First-principles data

At the r²SCAN+U level, Ra2NbMoO6 (space group Fm-3m) shows an average Bader volume of Ra of 23.7 Å3, an average Bader volume of Nb of 9.0 Å3, an average Bader volume of Mo of 12.1 Å3 and an average Bader volume of O of 12.6 Å3.
At the r²SCAN+rVV10 level, monoclinic C₇H₁₀N₂O₆ (space group C2/c, No. 15) shows a cell volume per atom of 8 Å3/atom.